DFT results

## K3WBr2Cl6 in C2/m
r2SCAN+U+rVV10 results
electron effective mass in a direction tilted 2 degrees from the c axis: 8.2 m_e
electron mass parallel to the b-axis: 8.8 m_e
m_e* at 2° from the (100) plane normal: 45 m_e

## AcHBr2 in P63/mmc
r2SCAN+rVV10 results
conduction-band effective mass parallel to the ab plane: 0.60 m_e
electron effective mass along the c axis: 3.3 m_e

## BaBiSe₂O₆Cl in Cmc2₁, orthorhombic
r2SCAN results
electron effective mass along a: 0.72 m_e
electron effective mass along the c axis: 2.8 m_e
electron mass parallel to the b-axis: 14 m_e

## RbCl₃ in Pnma, orthorhombic
r2SCAN+rVV10 results
electron effective mass along a: 8.4 m_e
electron effective mass along the c axis: 12 m_e
electron mass parallel to the b-axis: 38 m_e

## PaFeRbO₄ in Imma, orthorhombic
r2SCAN+U results
electron effective mass along a: 6.1 m_e
electron mass parallel to the b-axis: 8.9 m_e
electron effective mass along the c axis: 12 m_e

## C₁₀H₁₄O₂ in P2₁, monoclinic
r2SCAN+rVV10 results
electron mass parallel to the b-axis: 9.6 m_e
electron effective mass along a: 29 m_e

## NpCe₃Tl₄S₈ in R-3m, rhombohedral
r2SCAN+rVV10 results
conduction-band effective mass parallel to the ab plane: 7.7 m_e
electron effective mass along the c axis: 6.1 m_e

## Ga4SnTe7 in Pc
r2SCAN+rVV10 results
electron mass parallel to the b-axis: 0.28 m_e
electron mass 3° off the a-axis: 0.42 m_e
electron m* at 3° relative to the a–b plane normal: 0.65 m_e

## U₂RaRb₂O₇ in I4/mmm, tetragonal
r2SCAN+U results
conduction-band effective mass parallel to the ab plane: 2.7 m_e

## matlockite-type BaIF in P4/nmm
r2SCAN+rVV10 results
conduction-band effective mass parallel to the ab plane: 0.38 m_e
electron effective mass along the c axis: 0.95 m_e

## WTbO₄Br in P-1, triclinic
r2SCAN results
electron effective mass m_e* at 16° to [1−11]: 1.3 m_e
m_e* at 19° from the (100) plane normal: 1.7 m_e
electron effective mass m_e* at 4° to [011]: 1.9 m_e

## Li2Mn(SO4)2 in P21/c
r2SCAN+U results
electron mass parallel to the b-axis: 1.1 m_e
electron effective mass m* parallel to the reciprocal axis a*: 1.4 m_e
electron effective mass along the c axis: 1.4 m_e

## C₁₅H₈O₄ in P-1, triclinic
r2SCAN+rVV10 results
effective mass of electrons normal to the (010) plane: 1.7 m_e
electron mass 3° off the a-axis: 2.2 m_e
electron m* at 2° relative to the a–b plane normal: 28 m_e

## Fe3Cr2P6TeO24 in R3
r2SCAN+U results
conduction-band effective mass parallel to the ab plane: 28 m_e
electron effective mass along the c axis: 13 m_e

## AgBSe₂ in C2/c, monoclinic
r2SCAN+rVV10 results
electron effective mass in a direction tilted 15 degrees from the c axis: 0.47 m_e
m_e* at 15° from the (100) plane normal: 0.64 m_e
electron mass parallel to the b-axis: 0.90 m_e

## C₁₇H₁₆ClNO₂ in P-1, triclinic
r2SCAN+rVV10 results
electron effective mass m_e* at 10° to [1−10]: 2.1 m_e
electron effective mass m_e* at 14° to [110]: 3.2 m_e

## YSb₃Te₆ in P2₁/m, monoclinic
r2SCAN+rVV10 results
electron mass 8° off the a-axis: 0.27 m_e
electron mass parallel to the b-axis: 0.91 m_e
electron m* at 8° relative to the a–b plane normal: 0.93 m_e

## Ac₂ErRb₃Se₆ in C2/m, monoclinic
r2SCAN+rVV10 results
electron mass parallel to the b-axis: 0.50 m_e
m_e* at 5° from the (100) plane normal: 0.54 m_e
electron effective mass in a direction tilted 5 degrees from the c axis: 0.67 m_e

## C₂₆H₂₄N₆O₄ in P-1, triclinic
r2SCAN+rVV10 results
electron effective mass m_e* at 15° to [1−10]: 5.2 m_e
electron effective mass m_e* at 9° to [110]: 26 m_e

## AuRuS₂O₈ in P-1, triclinic
r2SCAN results
electron effective mass m_e* at 25° to [101]: 23 m_e

## Ba3(BO3)2 in C2/m
r2SCAN results
electron m* at 21° relative to the a–b plane normal: 0.51 m_e
electron mass parallel to the b-axis: 0.67 m_e
electron effective mass m_e* at 5° to [10−1]: 0.96 m_e

## FrYSe₂O₈ in P-3, trigonal
r2SCAN results
conduction-band effective mass parallel to the ab plane: 0.59 m_e
electron effective mass along the c axis: 0.66 m_e

## RbK3Na2Bi2 in P3m1
r2SCAN+rVV10 results
conduction-band effective mass parallel to the ab plane: 0.10 m_e
electron effective mass along the c axis: 0.14 m_e

## C₂H₁₂ClNNa₂O₈P₂ in P2₁/m, monoclinic
r2SCAN+rVV10 results
electron effective mass m_e* at 3° to [10−1]: 0.88 m_e
electron effective mass perpendicular to that direction: 0.66 m_e